Crystal & Case & Functional & Result \\
\hline
Ta(NtBu)(NEt2)3 adsorbed on Mo(110), with half a layer of O in threefold hollows (2×1) & coverage 0.55 per nm², intact & vdW-DF2 & shortest bond from adsorbate Ta to surface O 2.40 Å \\
Ta(OMe)5 adsorbed on hydroxylated α-Al2O3(0001), with 15.3 bridging OH per nm² & coverage 0.73 per nm², intact & r2SCAN+rVV10 & shortest bond from adsorbate Ta to surface O 2.18 Å; shortest hydrogen bond (O-H···O, from the surface's H to the acceptor) 1.78 Å; largest change in Ta-O bond length on adsorption 0.094 Å; largest change in C-O bond length on adsorption 0.015 Å \\
adsorbed TaI$_{5}$ on alpha-cristobalite SiO$_{2}$(101), 4.9 single SiOH/nm² & coverage 0.61 per nm², intact & r2SCAN+rVV10 & shortest bond from adsorbate Ta to surface O 2.30 Å; shortest hydrogen bond (O-H···I, from the surface's H to the acceptor) 2.62 Å; largest change in I-Ta bond length on adsorption 0.124 Å \\